Calculated properties

With LDA, we obtain for PdNi₅ (P6̄2m, no. 189) a calculated band gap of 0.00 eV.